compound; system; functional; remark; result
reaction Rh(cod)(Cp)* → Rh(cod)* + (Cp)* on Rh(111) precovered with 5.1 H per nm²; 1.57 nm² cell, cod: 1,5-cyclooctadiene; harmonic transition-state theory on optB88-vdW//rev-vdW-DF2; "the same calculation in rev-vdW-DF2 missed its lab check on clean surfaces' barriers; the path may rise further; only an estimate, as no saddle converged; may be too fast, as any rise to the separated fragments isn't counted"; "decadic logarithm of the forward rate coefficient in s⁻¹ at 200 °C 8.0; decadic logarithm of the forward rate coefficient in s⁻¹ at 300 °C 8.8; decadic logarithm of the forward rate coefficient in s⁻¹ at 400 °C 9.3"
RuO(acac)(a) → RuO(a) + acac(a) on ruthenium(10-15); acac: acetylacetonate; harmonic transition-state theory on r2SCAN+rVV10//rev-vdW-DF2; the same calculation in rev-vdW-DF2 missed its lab check on barriers; "decadic logarithm of the forward rate coefficient in s⁻¹ at 200 °C 3.9; decadic logarithm of the forward rate coefficient in s⁻¹ at 300 °C 5.6; decadic logarithm of the forward rate coefficient in s⁻¹ at 400 °C 6.8; log10 of the reverse rate constant in s⁻¹ at 300 °C, per site at unit coverages 1.8"
reaction Mo(cyclo[C(CH2CH2)CHCHCHCH])(EtCp)* → Mo(EtCp)* + cyclo[C(CH2CH2)CHCHCHCH]* on Mo(110); -; harmonic transition-state theory on rev-vdW-DF2; this method missed its lab check on barriers; "decadic logarithm of the forward rate coefficient in s⁻¹ at 200 °C 5.7; decadic logarithm of the forward rate coefficient in s⁻¹ at 300 °C 7.1; decadic logarithm of the forward rate coefficient in s⁻¹ at 400 °C 8.1; log10 of the reverse rate constant in s⁻¹ at 300 °C, per site at unit coverages 6.3"
H loss from adsorbed cyclopentadienyl to give cyclo[CCHCHCHCH]* and H* on Ir(111); -; harmonic transition-state theory on r2SCAN+rVV10//rev-vdW-DF2; the same calculation in rev-vdW-DF2 missed its lab check on barriers; "decadic logarithm of the forward rate coefficient in s⁻¹ at 200 °C 2.8; decadic logarithm of the forward rate coefficient in s⁻¹ at 300 °C 4.7; decadic logarithm of the forward rate coefficient in s⁻¹ at 400 °C 6.0; log10 of the reverse rate constant in s⁻¹ at 300 °C, per site at unit coverages 8.2"